DFT results

crystal, symmetry, method, r2SCAN band gap before spin-orbit correction [eV], measured
Sr3B2S6, C2/m, DFT-r2SCAN, 2.49, -
Sr2ZrTiO6, I4/m, DFT-r2SCAN, 3.11, -
Tl2PdI2Br2, Pmm2, DFT-r2SCAN, 0.67, -
MgCdS2, P-4m2, DFT-r2SCAN, 2.63, -
RbLaMgS3, Cmcm, DFT-r2SCAN, 3.34, -
BiPO4 (bismuth phosphate), Pmn21, DFT-r2SCAN, 4.00, BiPO4 (phase not stated): band gap 3.7 eV
LiYBe2H8, P-3m1, DFT-r2SCAN, 3.64, -
C13H9ClN2O4, P-1, DFT-r2SCAN, 2.41, -
K2CO3, P21/c, DFT-r2SCAN, 4.57, -
CsReCl4, Ama2, DFT-r2SCAN, 1.28, -
RbKZnH4, Cmcm, DFT-r2SCAN, 3.68, -
CaY2O4, Pnma, DFT-r2SCAN, 4.25, -